Simulation summary

1. KNaNiP2 (Fmmm): r2SCAN formation energy -0.3 eV per atom
2. LiNiCuZnSb2 (I212121): r²SCAN+rVV10 formation energy -0.3 eV per atom
3. YNi4B (P6/mmm): r2SCAN formation energy -0.5 eV per atom
4. Ag2Hg2PdF18 (P-3): r²SCAN+rVV10 formation energy -1.2 eV per atom